Computed values

Ag₂TeS (Cmc2₁) was studied in DFT (r2SCAN), where its elastic shear modulus equals 9 GPa and its elastic modulus equals 26 GPa.